{"compound": "ZnReSbO₇", "space_group": "P3̄", "method": "r2SCAN+rVV10", "net moment [μB/atom]": 0.00}
{"compound": "magnesium cadmium oxide (MgCd₄O₅)", "space_group": "C2/m", "method": "DD-r2SCANH with spin-orbit coupling", "excess of the least direct gap over the band gap by DD-r2SCANH [eV]": 0.31}
{"compound": "CsSc9In8Hf3Se24", "space_group": "R-3m", "method": "r2SCAN+rVV10", "theoretical band gap [eV]": 0.50}
{"compound": "calcium scandium oxide (Ca₉Sc₂O₁₂)", "space_group": "Cmcm", "method": "HSE06", "energy of formation [eV/atom]": -3.12}
{"compound": "GdBi₅MnGe₅Te₁₅", "space_group": "Cm", "method": "r2SCAN+rVV10", "remark": "the magnetic order is undecided", "largest atomic moment [μB]": 7.06, "magnetisation [T]": 0.17, "lead of parallel spins over the best other order [meV per magnetic atom]": 0.0}
{"compound": "Ni3CuAl3Si", "space_group": "R3", "method": "r2SCAN", "volume [Å³/atom]": 12.0}
{"compound": "tantalum cobalt silicide (Ta₂Co₃Si)", "space_group": "P6₃/mmc", "system": "(101̄3)-oriented surface", "method": "r2SCAN", "surface energy [J/m2]": 2.85}
{"compound": "IrPd₂BiSbTe", "space_group": "Pnma", "method": "PBEsol", "shear modulus [GPa]": 30, "Young's modulus [GPa]": 84}
{"compound": "CsZnScS3", "space_group": "Cmcm", "method": "r2SCAN+rVV10", "bulk modulus [GPa]": 38}
{"compound": "vanadium selenide (V₂Se₉)", "space_group": "C2/c", "system": "(111̄)-oriented surface", "method": "r2SCAN+rVV10", "surface energy [J/m2]": 0.18}
{"compound": "K₃Fe₆Co₁₈GeP₁₄", "space_group": "Cmm2", "method": "r2SCAN", "density [g/cm³]": 5.77, "energy above competing phases [meV/atom]": 83, "cohesive energy [eV/atom]": 4.36, "states at Fermi level [per eV per atom]": 0.49}
{"compound": "Sr2TeSe", "space_group": "R-3m", "method": "QSGW with the vertex", "band gap by QSGW with the vertex [eV]": 3.46, "least direct gap by QSGW with the vertex [eV]": 4.17}